{"compound": "Al3P2As", "space_group": "C222, #21", "method": "HSE06@PBE", "calculated largest gap near E_F [eV]": 2.023, "calculated electronic gap between occupied and empty levels [eV]": 2.023}
{"compound": "LiAlPI", "space_group": "R3m", "method": "WC", "remark": "doubtful", "near-Fermi-level density of states (DOS, window half-width ≈ 0.2 eV) [states/eV per atom]": 0.140}
{"compound": "A15 niobium-germanium", "system": "substitutional antimony on the germanium site, substituted fraction x = 1/8", "method": "PET-OMat-S (machine-learned potential)", "substitutional energy [eV]": 0.18}
{"compound": "LuTaO4 (lutetium tantalate)", "space_group": "P2/c, #13", "system": "(001) facet, 5.2 Å thick", "method": "PBEsol", "ionisation energy [eV]": 6.78}
{"compound": "GeSi5", "space_group": "Imm2, #44", "system": "(100) facet, d_slab = 5.8 Å, hydrogen termination", "method": "PBEsol", "E_surf with the bulk solid and H2 molecules as reference states [J/m²]": 0.206}
{"compound": "CdS", "space_group": "I4/mmm", "system": "In substituting for Cd, under +3% of biaxial strain in the (001) plane, 1 in 16", "method": "PBEsol", "substitutional energy [eV]": -0.30}
{"compound": "HfTa3C4", "space_group": "Pm-3m, #221", "system": "substitutional oxygen on the carbon site (next to 2 Hf and 4 Ta), substituted fraction x = 1/16", "method": "PBEsol", "near-Fermi-level density of states (DOS, window half-width ≈ 0.4 eV) [states/eV per atom]": 0.310}
{"compound": "Sc8AlInN10", "space_group": "P-1", "method": "PBE", "volume per atom [A^3/atom]": 11.4}
{"compound": "ZrO2 (zirconium dioxide)", "system": "film with its surfaces parallel to the (100) planes, roughly 7 angstroms thick", "method": "PBEsol", "ionisation energy [eV]": 5.89}
{"compound": "NiSn4", "space_group": "Ccce, #68", "method": "PBE", "volume per atom [A^3/atom]": 23.6}
{"compound": "ZnGeCl6", "space_group": "C2, #5", "system": "ultrathin sheet, 1 monolayer", "method": "PBEsol+D3", "electron affinity (EA) [eV]": 4.85}
{"compound": "Fe4CoNi2", "space_group": "R-3m, #166", "system": "(0001) facet, 11.5 Å thick", "method": "PBE", "near-Fermi-level density of states (DOS, window half-width ≈ 0.2 eV) [states/eV per atom]": 0.961, "spin polarization near E_F [%]": -64.51, "largest single-site spin moment (m_max) [μ_B]": 3.016}